Computed values

compound & space group & case & method & remark & result \\
\hline
freestanding (010)-oriented antipolar Pbca Hf0.5Zr0.5O2 thin film with a thickness of 4 cation layers & - & indexed on a 10.0 × 5.2 × 5.1 Å cell, Hf and Zr in alternate planes, bare & LDA on r²SCAN+rVV10 geometries & not checked against measurements & specific surface energy (mean of both faces) 1.87 J m-2; ΔE vs. bulk monoclinic (P21/c) 767.7 meV per cation; energy of the parent bulk crystal relative to the bulk monoclinic (P21/c) phase 26.8 meV per cation; absolute difference in E_vac between the top and bottom surfaces 0.00 eV \\
unsupported (001) nanosheet comprising 6 cationic layers of m-HfO2 (P21/c) & - & bare & one-shot HSE06 on r²SCAN+rVV10 orbitals and geometries & not checked against measurements & specific surface energy (mean of both faces) 1.62 J m-2; ΔE vs. bulk monoclinic (P21/c) 443.3 meV per cation \\
free-standing ZrO2 slab (parent phase: polar orthorhombic Pca21, orientation: (001), cation layers: 8) & - & polar axis c, with 1 × (OH⁻ added on the positive face and H⁺ added on the negative face) per 27 Å² cell & HSE06 on r²SCAN+rVV10 geometries & not checked against measurements & specific surface energy (mean of both faces, relative to the crystal and free H2O at 0 K) 1.18 J m-2; energy with respect to the bulk monoclinic (P21/c) phase and isolated H2O at 0 K 308.4 meV per cation; energy of the parent bulk crystal relative to the bulk monoclinic (P21/c) phase 62.7 meV per cation \\
unsupported (001) thin film of brookite-phase TiO2 with 6 cation layers & - & indexed on a 9.2 × 5.4 × 5.1 Å cell, with 2 × (O replaced by 2 F) on each face per 50 Å² cell & LDA on r²SCAN+rVV10 geometries & not checked against measurements & specific surface energy (mean of both faces, relative to the crystal and free HF and H2O at 0 K) -0.02 J m-2; ΔE_rxn per O exchanged for 2 F (clean-slab reference, HF consumed, H2O formed, negative if favored) -2.093 eV; absolute difference in E_vac between the top and bottom surfaces 0.22 eV \\
orthorhombic rhodium silicide (RhSi) & Pnma, No. 62 & (0 0 1) slab, outer planes as cut: Rh/Si/Si/Rh at depths of 0.0/0.9/1.7/2.6 Å, axes: 5.6 × 3.1 × 6.4 Å & r²SCAN+rVV10//rev-vdW-DF2 & not checked against measurements & specific surface energy 2.99 J m-2 \\
orthorhombic platinum silicide (PtSi) & Pnma, No. 62 & (1 0 2) slab, outer planes as cut: Si/Si/Pt/Si at depths of 0.0/0.1/0.3/0.4 Å, axes: 5.7 × 3.6 × 6.0 Å & r²SCAN+rVV10//rev-vdW-DF2 & not checked against measurements & specific surface energy (at mid-range chemical potentials) 2.24 J m-2 \\
unsupported w-AlN(11-20) film (P6_3mc, 7 cation layers) & - & bare & PBEsol in Quantum ESPRESSO on r²SCAN+rVV10 geometries & not checked against measurements & specific surface energy (mean of both faces) 2.48 J m-2 \\
nickel disilicide (NiSi2) & - & (0 2 1) slab, fluorite structure, unreconstructed, terrace ending in a whole Si-Ni-Si layer, vicinal to (111), third lowest-energy edge termination in PBEsol at midway chemical potentials, whose least coordinated atom is Si with 4 neighbours, stoichiometric & DFT-PBEsol & not checked against measurements & specific surface energy 1.70 J m-2 \\